At the PBEsol level, HfGe₂Si₃N₈ (Cc) shows a formation energy from the elements of -0.86 eV/atom.